| compound | symmetry | system | method | remark | result |
|---|---|---|---|---|---|
| β-LiSn | I41/amd | r2SCAN structure | DFT-r2SCAN | - | ballistic conductance per unit area across the (001) plane 0.377 ×10¹⁵ S/m²; ballistic conductance per unit area across the (100) plane 0.369 ×10¹⁵ S/m²; ballistic conductance per unit area across the (110) plane 0.390 ×10¹⁵ S/m²; ballistic conductance per unit area across the (101) plane 0.371 ×10¹⁵ S/m²; ballistic conductance per unit area across the (111) plane 0.390 ×10¹⁵ S/m² |
| methylated amorphous SiO2 with 2.8 × 10¹⁴ Si-CH3/cm² and 1.4 × 10¹⁴ OH/cm² (SiOCH model) | - | reaction GeH4 → GeH3* + H* (with the H going to the surface's O, opening one of the surface's Si-O bonds), A = 1.45 nm² per cell | r2SCAN+rVV10 | one patch of a glass that a learned potential made; the slab may have a lower form | Bader charge on the reacting O atom in the transition state -1.56 e; Bader charge on the reacting Si atom in the transition state 2.97 e; Bader charge on the reacting Ge atom in the transition state 0.61 e; Bader charge on the reacting H atom in the transition state 0.59 e |
| Nb2La3N6 | I4/mmm | structure optimized with r2SCAN | DFT-PBEsol | - | ballistic conductance per unit area across the (001) plane 0.0514 ×10¹⁵ S/m²; ballistic conductance per unit area across the (100) plane 0.257 ×10¹⁵ S/m²; ballistic conductance per unit area across the (110) plane 0.275 ×10¹⁵ S/m²; ballistic conductance per unit area across the (101) plane 0.253 ×10¹⁵ S/m²; ballistic conductance per unit area across the (111) plane 0.272 ×10¹⁵ S/m² |
| a-Ga-Zn-O (cation ratio Ga:Zn = 5:1) | - | O atom (neighbours Ga at 1.87 Å (which has 4 O), Ga at 1.91 Å (4 O), Ga at 2.07 Å (5 O); H at 2.00 Å; 2.0 Å from the defect) at interstitial H (charge 0; as H on metal; nearest metals Ga at 2.0 Å, Ga at 2.1 Å, Ga at 2.3 Å, Ga at 2.5 Å and Ga at 3.0 Å) | LAK on r2SCAN geometries | a learned potential made the glass; this form is never the stable one in HSE06 | ¹⁷O isotropic hyperfine coupling constant -67.0 MHz; smallest-magnitude principal value of the ¹⁷O hyperfine tensor -37.0 MHz; ¹⁷O hyperfine principal value (intermediate in magnitude) -38.0 MHz; principal value of A(¹⁷O) with the largest magnitude -126 MHz |
| polar orthorhombic (Pca21) HfO2 with Al on 6.25% of the cation sites, Ti on 3.12% of the cation sites and compensating vacancies on 1.56% of the O sites | - | stress-free, one quasi-random Hf29Al2TiO63 cell | r2SCAN+rVV10 | - | Q_Bader(Al), mean 2.59 e; Q_Bader(Hf), mean 2.73 e; Q_Bader(Ti), mean 2.35 e; Q_Bader(O), mean -1.38 e |
| the reaction Si2H6* → SiH3SiH2* + H* on Si-terminated C54-TiSi2(111) precovered with 8.8 Br per nm² | - | 1.36 nm² cell | harmonic transition-state theory on optB88-vdW//rev-vdW-DF2 | the same calculation in rev-vdW-DF2 missed its lab check on clean surfaces' barriers; the surface itself rearranges; the layer has a lower arrangement that the search missed; the search may have missed a lower arrangement of the layer; may include a further rebuilding of the surface; the layer is metastable | log10(k_f/s⁻¹) at 200 °C -5.1; log10(k_f/s⁻¹) at 300 °C -2.2; log10(k_f/s⁻¹) at 400 °C -0.2 |
| the reaction NH* + O* → OH* + N* on Ru(0001) | - | - | harmonic transition-state theory on optB88-vdW//rev-vdW-DF2 | the same calculation in rev-vdW-DF2 missed its lab check on barriers | log10 of the forward rate coefficient in s⁻¹ per surface site at 200 °C, for unit coverages of the reactants -4.0; log10 of the forward rate coefficient in s⁻¹ per surface site at 300 °C, for unit coverages of the reactants -1.0; log10 of the forward rate coefficient in s⁻¹ per surface site at 400 °C, for unit coverages of the reactants 1.2; lg(k_rev/s⁻¹) at 300 °C, site-normalised, unit coverages 3.2 |
| the gas-phase protolysis Al(CH3)3 + N2H4 → Al(NH2NH)(CH3)2 + CH4 | - | - | ωB97X-D3(BJ) | - | molar activation entropy from infinitely separated reactants along the singlet reaction path at 1 bar and 298 K -162.0 J/(mol K); zero-point energy of the singlet transition state relative to the separated reactants -3.2 kJ/mol |
| H2O2 on a (2×1)-O overlayer at threefold hollows on Mo(110), θ_O = 1/2 ML | - | molecularly adsorbed at 0.89 per nm² | r2SCAN+rVV10 | at best metastable, as a reacted form is lower in r2SCAN+rVV10 | E_def,surf 0.10 eV; ΔE_def of the adsorbate 0.05 eV; interaction energy between the distorted adsorbate and distorted surface -1.12 eV; adsorption energy contribution from nonlocal vdW correlation -0.25 eV; ΔZPE of adsorption 0.05 eV; largest harmonic wavenumber of the adsorbed species 3580 1/cm |
| isolated Pt⁰–Hg⁰ atom pair | - | lowest-energy state found, with respect to the isolated atoms | scalar-relativistic CCSD(T) | not checked against measurements | V(r = 0.45 Å) 8158.6 eV; V(r = 0.9 Å) 582.0 eV; V(r = 1 Å) 363.7 eV; V(r = 1.1 Å) 233.9 eV |
| amorphous Al2O3 with 7.2 OH per nm² | - | O atom (bonded to C and Hf, and to Al of the surface; O-C 1.42 Å, O-Hf 2.23 Å, O-surface Al 1.78 Å) of intact adsorbed Hf(OMe)4, coverage 0.90 per nm² | r2SCAN ΔSCF on r2SCAN+rVV10 geometries | its lab check passed, but had no case like this; one small patch, and a learned potential made the glass; the surface is metastable, as it has a lower form; partly dissociated, with a bond stretched by over 18%; a bond of the surface opens | O 1s BE (vs. E_vac of the adsorbate-free surface, one-point calibration to experiment) 537.10 eV; O 1s CLS relative to the substrate component 1.07 eV; O 1s CLS in the initial-state approximation, relative to the substrate peak 0.80 eV; final-state relaxation term in BE(O 1s) − BE(substrate O 1s) 0.27 eV |
| decomposition of adsorbed CH2C(O)NC to adsorbed CH2CO and adsorbed CN on the Ni(111) surface | - | - | r2SCAN+rVV10//rev-vdW-DF2 | the same calculation in rev-vdW-DF2 missed its lab check | activation energy from the adsorbed reactant 0.66 eV |
| the product complex of the gas-phase ligand exchange MoF5 + Al(CH3)2Cl → MoClF4 + Al(CH3)2F | - | doublet | ωB97X-V | - | Al–F separation for the bond created by the reaction 1.87 Å; bond order (Mayer) of the Al–F bond formed on going from reactants to products 0.50 |
| SiH* → H* + Si* on Rh(211) | - | - | harmonic transition-state theory on r2SCAN+rVV10//rev-vdW-DF2 | the same calculation in rev-vdW-DF2 missed its lab check on barriers; the slab's lower magnetic state isn't used | log10(k_f/s⁻¹) at 200 °C 13.0; log10(k_f/s⁻¹) at 300 °C 13.1; log10(k_f/s⁻¹) at 400 °C 13.1; lg(k_rev/s⁻¹) at 300 °C, site-normalised, unit coverages 9.6 |
| organosilicate glass (SiCOH) with 25% of its bridges as Si-CH2-Si (Si32C16O48H32 model) | - | one CH4 molecule, transition structure at the bottleneck site of one cell, centred 1.65 Å from the nearest atom of the original gas-free glass, encircled by 10 Si, 3 C and 7 O ring atoms, nearest contact hydrogen to hydrogen at 1.86 Å | r2SCAN+rVV10 | the glass is a bond-switching model | ω_harm of the guest (highest mode, fixed host) 3410 1/cm; harmonic vibrational frequency of the guest's 2nd highest mode with the glass atoms frozen 3160 1/cm; 3rd highest harmonic frequency from the guest-only partial Hessian 3130 1/cm; rigid-host harmonic frequency ω of guest mode 4 (in descending order of frequency) 3030 1/cm; rigid-host harmonic frequency ω of guest mode 5 (in descending order of frequency) 1590 1/cm; rigid-host harmonic frequency ω of guest mode 6 (in descending order of frequency) 1550 1/cm |
| RhAl (CsCl prototype), Σ5 (310)[001] symmetric tilt grain boundary, interstitial O | - | preferred segregation site, areal solute density 1/0.84 nm⁻² | DFT-r2SCAN | - | distance from the O solute to the nearest Al atom 1.79 Å; O solute charge from Bader analysis -1.74 e; Voronoi volume of the O solute 11.3 Å^3 |
| polar o-HfO2 with 6.25% of the cations replaced by Cd and 3.12% of the O sites left vacant as compensation | - | zero pressure, one Hf30Cd2O62 SQS | DFT-PBEsol | not checked against measurements | unit-cell edge length a 5.232 Å; b-axis length 5.015 Å; unit-cell dimension along the c axis 5.081 Å |
| aqueous conversion of [Sr(C2H6O7P2)(H2O)5] (square antiprismatic, singlet, ligand bound by 1 alcohol OH and 2 phosphoryl O, protonated at coordinated alcohol O and phosphoryl O ×2) to [Sr(C2H6O7P2)(H2O)6] (dodecahedral, singlet, ligand bound by 1 alcohol OH and 1 phosphoryl O, protonated at coordinated alcohol O and phosphoryl O ×2) | - | balanced by liquid water; ligand, in any protonation state: 1-hydroxyethane-1,1-diphosphonate | LC-ωPBE-D3(BJ)/SMD//B3LYP-D4 with no outer waters | not checked against measurements | standard Gibbs free energy change at 25 °C 21.1 kJ/mol |
| initially bare a-HfO2 with 5.0 HCl adsorbed per nm² | - | removal of one surface atom as H2O(g), surface area of 1.20 nm² per cell | HSE06//r2SCAN+rVV10 | not checked against measurements; a rebuilt layer, which a real surface needn't reach; an upper bound; one patch of a glass that a learned potential made | E_rem, lowest value among the sites found, any ligands sourced from the surface 1.38 eV |
| second intermediate in the aqueous cleavage of the Ge-O bond of GeF3-OSiH3 (a cluster model of SiGe's oxide) by F⁻ | - | 3 further explicit waters, etchant at 1 mol/L, associative path; at this point: adduct | B3LYP-D4/C-PCM | - | d(Ge–O) for the bond to the leaving group 1.846 Å |
| LiAl3 | Pm-3m | vacant Li site | r2SCAN + dilute-defect thermodynamics | this method missed its lab check on diffusion in compounds | E_f^eff (300 °C, stoichiometric) 0.62 eV; apparent activation energy of defect formation at 300 °C for a 0.2 at.% Al excess 0.54 eV; apparent activation energy of defect formation at 300 °C for a 0.2 at.% Li excess 0.71 eV |
| 1,2,4-triazole adsorbed on bare θ-TaN(0001), ending in Ta | - | molecularly adsorbed at 1.12 per nm² | r2SCAN+rVV10 | the surface is metastable, as it has a lower form | E_def,surf 0.24 eV; ΔE_def of the adsorbate 4.46 eV; interaction energy between the distorted adsorbate and distorted surface -8.13 eV; adsorption energy contribution from nonlocal vdW correlation -0.55 eV |
| GaN | - | Rh replacing Ga, total magnetization (μB): 1 for q = +1, 2 for q = 0 | DD-r2SCAN + one-dimensional multiphonon theory with HSE06 coupling | from an extrapolated curve; such values missed their lab check badly, and real capture can be far faster | hole capture cross section by direct multiphonon emission at 300 K for the defect in charge state 0 2e-18 cm² |
| gaseous BMe2(OPh) | - | - | PBE0-D3(BJ) | - | B-C bond distance, center to ligand 1.566 Å; B-O bond distance, center to ligand 1.371 Å; IAO atomic charge at the B center 0.49 e; Bader charge of the central B atom 2.12 e |